nitrided SiO2 on Si0.75Ge0.25(110) pseudomorphic to Si, Si atom (bonded to 2 Si at 2.34 to 2.38 Å and 1 Ge at 2.40 Å; 0.0 Å from the defect's centre; 0.3 Å into the Si0.75Ge0.25 from the interface) at a Si dangling bond (backed by two Si and one Ge) (charge -1; 0.3 Å into the Si0.75Ge0.25 from the interface) in a stack by PBEsol ΔSCF on HSE06 geometries (remark: atoms' shifts narrowly missed their lab check; one small model of the interface; the frozen core made Si's shifts 12% too large in test molecules) => ΔBE (Si 2p, same atom, with defect minus without) -1.22 eV, initial-state contribution to the Si 2p core-level shift relative to the same atom without the defect -0.97 eV, ΔEB^final(Si 2p), screening term only, vs. the same atom without the defect -0.25 eV
4H-SiC, P_C–Be_Si center, 4H polytype, charge +1, on the Si site with 4 C at 1.89 to 1.90 Å and the C site with 4 Si at 1.89 Å, atom: Si with 3 C at 1.85 to 1.88 Å and 1 P at 2.19 Å, 2.2 Å from the defect by HSE06 ΔSCF on r2SCAN geometries (remark: such values missed their lab check; the ground state's spin is unsure; the frozen core may make Si's shifts 10 to 20% too large) => Si 2p XPS chemical shift vs. the equivalent site in the defect-free crystal 0.35 eV, ΔEB(Si 2p) relative to the perfect-crystal Si site average 0.37 eV
SiO2 on Si(001) under 1.5% biaxial compression, Si atom (bonded to 4 O at 1.53 to 1.68 Å; 1.5 Å from the defect's centre; 4.0 Å into the amorphous SiO2 from the interface) at an O dangling bond (backed by one Si) (charge -1; 5.4 Å into the amorphous SiO2 from the interface) in a stack by r2SCAN ΔSCF on HSE06 geometries (remark: atoms' shifts narrowly missed their lab check; one small model of the interface; the frozen core made Si's shifts 12% too large in test molecules; includes this model's interface dipole) => Si 2p core-level shift relative to the mean binding energy inside defect-free Si 1.16 eV
ZrSiO4 [I41/amd], F on O's site next to a vacancy of O, charge +1, atom: Si with 2 O at 1.64 to 1.65 Å and 1 F at 1.78 Å, 1.3 Å from the defect by HSE06 ΔSCF on r2SCAN geometries (remark: such values missed their lab check; the frozen core may make Si's shifts 10 to 20% too large) => Si 2p binding energy shift with respect to the pristine bulk -0.04 eV
m-HfO2(001) on a-SiO2, Si atom (bonded to 3 O at 1.67 to 1.74 Å and 1 Hf at 2.82 Å; 1.3 Å from the defect's centre; 0.7 Å into the amorphous SiO2 from the interface) at an O vacancy (charge 0; 0.6 Å into the amorphous SiO2 from the interface) in a stack by HSE06 ΔSCF (remark: atoms' shifts narrowly missed their lab check; one small model of the interface; the frozen core made Si's shifts 12% too large in test molecules) => Si 2p core-level shift with respect to the mean binding energy in the interior of a-SiO2 without the defect -2.23 eV
layer of SiO2 on top of Si3N4, Si atom (bonded to 3 N at 1.75 to 1.79 Å and 1 Si at 2.43 Å; 1.5 Å from the defect's centre; 0.5 Å into the amorphous Si3N4 from the interface) at an O vacancy (charge 0; 0.3 Å into the amorphous Si3N4 from the interface) in a stack by r2SCAN ΔSCF on HSE06 geometries (remark: atoms' shifts narrowly missed their lab check; one small model of the interface; the frozen core made Si's shifts 12% too large in test molecules) => Si 2p core-level shift with respect to the mean binding energy in the interior of a-Si3N4 without the defect -0.01 eV
nitrided SiO2 on the polar faces of 4H-SiC, Si atom (bonded to 3 O at 1.64 to 1.65 Å and 1 Si at 2.48 Å; 1.4 Å from the defect's centre; 5.4 Å into the amorphous SiO2 from the interface at the C face (000-1) of 4H-SiC) at an O vacancy (charge 0; 4.3 Å into the amorphous SiO2 from the interface at the C face (000-1) of 4H-SiC) in a stack by PBEsol ΔSCF on HSE06 geometries (remark: atoms' shifts narrowly missed their lab check; one small model of the interface; the frozen core made Si's shifts 12% too large in test molecules; includes this model's interface dipole) => Si 2p binding energy shift with respect to the average in the interior of defect-free 4H-SiC 1.95 eV, initial-state contribution to the Si 2p core-level shift relative to the mean line position inside defect-free 4H-SiC 0.90 eV, Si 2p final-state shift with respect to the mean line in the interior of pristine 4H-SiC 1.05 eV
HfO2/SiO2/(001) Si heterostructure, Si atom (bonded to 1 O at 1.68 Å and 3 Si at 2.39 to 2.49 Å; 1.3 Å from the defect's centre; 0.3 Å into the Si from the Si/SiO2 interface at the channel's upper face) at an O vacancy (charge 0; 0.1 Å into the amorphous SiO2 from the Si/SiO2 interface at the channel's upper face) in a stack by HSE06 ΔSCF (remark: atoms' shifts narrowly missed their lab check; one small model of the interface; the frozen core made Si's shifts 12% too large in test molecules) => ΔBE (Si 2p, same atom, with defect minus without) -0.65 eV
HfO2/Si(001), Si atom (bonded to 1 P at 2.20 Å and 3 Si at 2.37 to 2.42 Å; bonded to the added P; 1.6 Å into the Si from the interface) at a Si dangling bond (backed by two Si and one O) with P in place of the Si (charge -2; 0.4 Å into the Si from the interface) in a stack by HSE06 ΔSCF (remark: atoms' shifts narrowly missed their lab check; one small model of the interface; includes a wider rearrangement of the stack; the frozen core made Si's shifts 12% too large in test molecules) => ΔBE (Si 2p, same atom, with defect minus without) -0.31 eV